{"compound": "ScGe2SbS5", "system": "2D sheet, +1.5% biaxial strain in its plane", "method": "HSE", "remark": "doubtful", "ionization potential (IP) [eV]": 6.7}
{"compound": "PtSe2", "system": "sheet", "method": "DFT-LDA", "ionization potential (IP) [eV]": 5.9}
{"compound": "BiSbS3", "system": "2D sheet, +1.5% biaxial strain in its plane", "method": "SCAN", "remark": "doubtful", "ionization potential (IP) [eV]": 6.4}
{"compound": "zirconium diiodide (ZrI2)", "system": "2D sheet", "method": "r²SCAN", "ionization potential (IP) [eV]": 4.3}
{"compound": "ordered InCl0.5Br0.5", "system": "2D sheet, +1% biaxial strain in its plane", "method": "GGA-PBE", "remark": "doubtful", "ionization potential (IP) [eV]": 5.0}
{"compound": "GeS", "system": "sheet, +1.5% uniaxial strain along a shortest lattice vector", "method": "HSE06@PBE", "ionization potential (IP) [eV]": 5.4}
{"compound": "ZrHfSiGeTe8", "system": "2D sheet, -1% uniaxial strain along a shortest lattice vector", "method": "GGA-PBE", "remark": "doubtful", "ionization potential (IP) [eV]": 4.6}
{"compound": "Mo3Se5S", "system": "2D sheet, +1.5% biaxial strain in its plane", "method": "GGA-PBE", "remark": "doubtful", "ionization potential (IP) [eV]": 5.6}
{"compound": "indium monoselenide (InSe)", "system": "2D sheet", "method": "GGA-PBEsol", "ionization potential (IP) [eV]": 6.0}
{"compound": "Bi3SbS6", "system": "sheet", "method": "PBEsol+D3(BJ)", "remark": "doubtful", "ionization potential (IP) [eV]": 6.0}
{"compound": "ZrSSe", "system": "sheet", "method": "GGA-PBEsol", "remark": "doubtful", "ionization potential (IP) [eV]": 5.8}
{"compound": "GaIn3Se3S", "system": "2D sheet, +1.2% biaxial strain in its plane", "method": "revPBE+D3(BJ)", "ionization potential (IP) [eV]": 5.9}
{"compound": "TiZrP2Cl2", "system": "2D sheet, +2% biaxial strain in its plane", "method": "GGA-PBE", "remark": "doubtful", "ionization potential (IP) [eV]": 5.6}
{"compound": "ordered Sn0.5Ge0.5S", "system": "2D sheet, on the lattice of SnGeSe2", "method": "DFT-LDA", "remark": "doubtful", "ionization potential (IP) [eV]": 5.0}
{"compound": "Hf3S4Se2", "system": "2D sheet", "method": "GGA-PBEsol", "ionization potential (IP) [eV]": 5.9}
{"compound": "SbAsN2", "system": "2D sheet, +0.75% biaxial strain in its plane", "method": "HSE06@PBE", "ionization potential (IP) [eV]": 5.4}